Simulation summary

Calculations on monoclinic AlBS3 (space group Cc) with HSEsol yield a formation energy of -0.81 eV/atom.

With HSEsol, we obtain for tetragonal Al5NaK4Te10 (space group I-4) a formation energy of -0.86 eV/atom.

Calculations on monoclinic BeLu2O4 (space group P2_1) with r2SCAN yield a formation energy of -3.45 eV/atom.

Calculations on orthorhombic FeMgLiH7 (space group Pmn2_1) with r2SCAN yield a formation energy of -0.22 eV/atom.

Calculations on triclinic Mg8O7F2 (space group P-1) with r2SCAN+rVV10 yield a formation energy of -3.08 eV/atom.

Calculations on orthorhombic HgYCsTe3 (space group Cmcm) with r2SCAN yield a formation energy of -1.20 eV/atom.

With PBE, we obtain for orthorhombic FeCr2C (space group Pnma) a formation energy of -0.06 eV/atom.

Calculations on cubic CoSr3O5 (space group P-43m) with r2SCAN+U yield a formation energy of -2.35 eV/atom.

With r2SCAN, we obtain for K2PdTeO5 (space group P21/m) a formation energy of -1.35 eV/atom.

With r2SCAN+rVV10, we obtain for monoclinic AgCs2FrAt4 (space group Cm) a formation energy of -1.19 eV/atom.

Calculations on rhombohedral RuNaCs3H6 (space group R-3m) with r2SCAN yield a formation energy of -0.23 eV/atom.

With HSEsol, we obtain for wurtzite magnesium monosulfide (space group P6_3mc) a formation energy of -1.58 eV/atom. As measured, MgS (Fm-3m) has a formation enthalpy of -351.6 kJ/mol (298 K).

Calculations on RbLiSb2O6 (space group R-3) with r2SCAN+rVV10 yield a formation energy of -1.83 eV/atom.

With r2SCAN+U+rVV10, we obtain for tetragonal PtCoI4 (space group P4_2/mcm) a formation energy of -0.11 eV/atom.

Calculations on tetragonal PaRbS3 (space group I4/mcm) with r2SCAN+rVV10 yield a formation energy of -1.80 eV/atom.

With r2SCAN, we obtain for Gd4O5Se (space group P-3m1) a formation energy of -3.50 eV/atom.

With r2SCAN+U, we obtain for orthorhombic Fe2BiLaO6 (space group Imm2) a formation energy of -2.17 eV/atom.

With r2SCAN, we obtain for orthorhombic RhLa2Si3 (space group Fmmm) a formation energy of -0.98 eV/atom.

With r2SCAN, we obtain for BaLaLuBe2O6 (space group Cm) a formation energy of -3.27 eV/atom.

With r2SCAN, we obtain for MnFe6Ga (space group Fm-3m) a formation energy of 0.00 eV/atom.

With r2SCAN, we obtain for perovskite CrCaO3 a formation energy of -2.68 eV/atom.

With PBE, we obtain for ScB2C (space group Pbam) a formation energy of -0.58 eV/atom.

With r2SCAN, we obtain for cubic RhMgNa2H6 (space group Fm-3m) a formation energy of -0.32 eV/atom.

With r2SCAN, we obtain for tetragonal Re3La5N11 (space group P4/mmm) a formation energy of -1.08 eV/atom.

Calculations on cubic AgRuMg2 (space group Fm-3m) with r2SCAN yield a formation energy of -0.01 eV/atom.

With PBE, we obtain for Hf4NiCu (space group I422) a formation energy of -0.21 eV/atom.

Calculations on TlBiF6 (space group R-3m) with HSE06 yield a formation energy of -1.97 eV/atom.

Calculations on monoclinic AuKBr3 (space group C2/m) with r2SCAN+rVV10 yield a formation energy of -0.93 eV/atom.

With r2SCAN+U, we obtain for AgCoF3 (space group Cmmm) a formation energy of -1.80 eV/atom.

With PBE, we obtain for cubic RhCoTi6 (space group Pm-3) a formation energy of -0.28 eV/atom.

Calculations on monoclinic CoCsO2 (space group C2/c) with r2SCAN+U yield a formation energy of -1.37 eV/atom.

Calculations on Sc5N4 (space group R-3m) with r2SCAN yield a formation energy of -1.94 eV/atom.